DFT results

crystal; symmetry; case; method; remark; result
MgRu₂O₆; P4₂/mnm, tetragonal; interstitial Li; r²SCAN; may include the filling of a band; "binding energy (BE) of one additional Li atom 2.66 eV; insertion voltage for a single Li atom 2.66 V"
NbAsTe; Immm, orthorhombic; interstitial Li; r²SCAN; -; "binding energy (BE) of one additional Li atom 0.21 eV; insertion voltage for a single Li atom 0.21 V; relaxation volume of one Li interstitial 14.2 Å³; Δμ_tot of the cell upon incorporation of a single Li atom 0.00 Bohr magnetons"
Ta₄N₅; I4/m, tetragonal; interstitial Li; r²SCAN; -; "binding energy (BE) of one additional Li atom 1.08 eV; insertion voltage for a single Li atom 1.08 V; relaxation volume of one Li interstitial 1.4 Å³; Δμ_tot of the cell upon incorporation of a single Li atom 0.00 Bohr magnetons"
orthorhombic MgSiN2; Pna21; interstitial Li; r²SCAN; may include the filling of a band; "binding energy (BE) of one additional Li atom -4.11 eV; insertion voltage for a single Li atom -4.11 V"
Hf₂TiN₃; I4/mmm, tetragonal; interstitial Li; r²SCAN; -; "binding energy (BE) of one additional Li atom -4.04 eV; insertion voltage for a single Li atom -4.04 V; relaxation volume of one Li interstitial 8.4 Å³; Δμ_tot of the cell upon incorporation of a single Li atom 0.00 Bohr magnetons"
BiIn₃Te₄; I4/mmm, tetragonal; interstitial Li; r²SCAN+rVV10; sensitive to the k-mesh; "binding energy (BE) of one additional Li atom 0.64 eV; insertion voltage for a single Li atom 0.64 V"
YSi3; I4/mmm; interstitial Li; r²SCAN; -; "binding energy (BE) of one additional Li atom -0.24 eV; insertion voltage for a single Li atom -0.24 V; relaxation volume of one Li interstitial 12.2 Å³; Δμ_tot of the cell upon incorporation of a single Li atom 0.00 Bohr magnetons"
WC-type vanadium(III) nitride; P-6m2, hexagonal; interstitial Li; r²SCAN; -; "binding energy (BE) of one additional Li atom -3.31 eV; insertion voltage for a single Li atom -3.31 V; relaxation volume of one Li interstitial 6.7 Å³; Δμ_tot of the cell upon incorporation of a single Li atom 0.00 Bohr magnetons"
GaN (gallium mononitride); -; interstitial Li; r²SCAN; -; "binding energy (BE) of one additional Li atom -2.22 eV; insertion voltage for a single Li atom -2.22 V; relaxation volume of one Li interstitial 10.4 Å³; Δμ_tot of the cell upon incorporation of a single Li atom 0.00 Bohr magnetons"
MgIn2GeN4; I-42m; interstitial Li; r²SCAN; may include the filling of a band; "binding energy (BE) of one additional Li atom -0.07 eV; insertion voltage for a single Li atom -0.07 V"
m-Ni₄B₃; -; interstitial Li; r²SCAN; -; "binding energy (BE) of one additional Li atom -1.18 eV; insertion voltage for a single Li atom -1.18 V; relaxation volume of one Li interstitial 11.6 Å³; Δμ_tot of the cell upon incorporation of a single Li atom 0.00 Bohr magnetons"
Gd₃Ga₅O₁₂ (GGG); Ia-3d, cubic; interstitial Li; r²SCAN; may include the filling of a band; "binding energy (BE) of one additional Li atom -1.68 eV; insertion voltage for a single Li atom -1.68 V"
Zr₄AlC₃; P6₃/mmc, hexagonal; interstitial Li; r²SCAN; -; "binding energy (BE) of one additional Li atom 0.05 eV; insertion voltage for a single Li atom 0.05 V; relaxation volume of one Li interstitial 7.0 Å³; Δμ_tot of the cell upon incorporation of a single Li atom 0.00 Bohr magnetons"
W2N3; Cm; interstitial Li; r²SCAN; -; "binding energy (BE) of one additional Li atom 1.79 eV; insertion voltage for a single Li atom 1.79 V; relaxation volume of one Li interstitial 2.5 Å³; Δμ_tot of the cell upon incorporation of a single Li atom 0.00 Bohr magnetons"
Ta₃AlC; Cmcm, orthorhombic; interstitial Li; r²SCAN; -; "binding energy (BE) of one additional Li atom -3.87 eV; insertion voltage for a single Li atom -3.87 V; relaxation volume of one Li interstitial 11.1 Å³; Δμ_tot of the cell upon incorporation of a single Li atom 0.00 Bohr magnetons"
In₃Te₄; R-3m, rhombohedral; interstitial Li; r²SCAN+rVV10; -; "binding energy (BE) of one additional Li atom 1.53 eV; insertion voltage for a single Li atom 1.53 V; relaxation volume of one Li interstitial 12.0 Å³; Δμ_tot of the cell upon incorporation of a single Li atom 0.00 Bohr magnetons"
Hf₃N; R-3c, rhombohedral; interstitial Li; r²SCAN; -; "binding energy (BE) of one additional Li atom -2.31 eV; insertion voltage for a single Li atom -2.31 V; relaxation volume of one Li interstitial 11.8 Å³; Δμ_tot of the cell upon incorporation of a single Li atom 0.00 Bohr magnetons"
Ba6La2Fe4O15; Cc; interstitial Li; r²SCAN+U; -; "binding energy (BE) of one additional Li atom 0.16 eV; insertion voltage for a single Li atom 0.16 V; relaxation volume of one Li interstitial 11.3 Å³; Δμ_tot of the cell upon incorporation of a single Li atom 1 Bohr magnetons"
TiAs (titanium monoarsenide); P6₃/mmc, hexagonal; interstitial Li; r²SCAN; -; "binding energy (BE) of one additional Li atom -0.25 eV; insertion voltage for a single Li atom -0.25 V; relaxation volume of one Li interstitial 7.7 Å³; Δμ_tot of the cell upon incorporation of a single Li atom 0.00 Bohr magnetons"
Cd₅Te₄Se; P3m1, trigonal; interstitial Li; r²SCAN+rVV10; may include the filling of a band; "binding energy (BE) of one additional Li atom 0.30 eV; insertion voltage for a single Li atom 0.30 V"
Pt₃Ge₂; Pnma, orthorhombic; interstitial Li; r²SCAN; -; "binding energy (BE) of one additional Li atom 0.31 eV; insertion voltage for a single Li atom 0.31 V; relaxation volume of one Li interstitial 7.6 Å³; Δμ_tot of the cell upon incorporation of a single Li atom 0.00 Bohr magnetons"
BaDyFe₄O₇; P1, triclinic; interstitial Li; r²SCAN+U; 4f moments left out; "binding energy (BE) of one additional Li atom 0.55 eV; insertion voltage for a single Li atom 0.55 V; relaxation volume of one Li interstitial 10.0 Å³; Δμ_tot of the cell upon incorporation of a single Li atom -1 Bohr magnetons"
NiPt₃Si₄; P2₁/m, monoclinic; interstitial Li; r²SCAN; with one Ni atom pushed out of its site, with the framework broken; binding energy (BE) of one additional Li atom -0.69 eV
Ni₇B₃; P6₃mc, hexagonal; interstitial Li; r²SCAN; -; "binding energy (BE) of one additional Li atom -1.89 eV; insertion voltage for a single Li atom -1.89 V; relaxation volume of one Li interstitial 9.9 Å³; Δμ_tot of the cell upon incorporation of a single Li atom 0.00 Bohr magnetons"
Ni₂GeSi; P2₁/m, monoclinic; interstitial Li; r²SCAN; -; "binding energy (BE) of one additional Li atom -1.11 eV; insertion voltage for a single Li atom -1.11 V; relaxation volume of one Li interstitial 10.3 Å³; Δμ_tot of the cell upon incorporation of a single Li atom 0.00 Bohr magnetons"
Zr₄N₃; C2/m, monoclinic; interstitial Li; r²SCAN; -; "binding energy (BE) of one additional Li atom -3.34 eV; insertion voltage for a single Li atom -3.34 V; relaxation volume of one Li interstitial 9.5 Å³; Δμ_tot of the cell upon incorporation of a single Li atom 0.00 Bohr magnetons"
Li2MnN2; Ibam; interstitial Li; r²SCAN; -; "binding energy (BE) of one additional Li atom -0.09 eV; insertion voltage for a single Li atom -0.09 V; relaxation volume of one Li interstitial 9.4 Å³; Δμ_tot of the cell upon incorporation of a single Li atom 1 Bohr magnetons"
HfZr₂C₃; P-3m1, trigonal; interstitial Li; r²SCAN; -; "binding energy (BE) of one additional Li atom -3.19 eV; insertion voltage for a single Li atom -3.19 V; relaxation volume of one Li interstitial 7.7 Å³; Δμ_tot of the cell upon incorporation of a single Li atom 0.00 Bohr magnetons"
PbO₂ (plumbic oxide); Pnma, orthorhombic; interstitial Li; r²SCAN; -; "binding energy (BE) of one additional Li atom 3.36 eV; insertion voltage for a single Li atom 3.36 V; relaxation volume of one Li interstitial 15.7 Å³; Δμ_tot of the cell upon incorporation of a single Li atom 0.00 Bohr magnetons"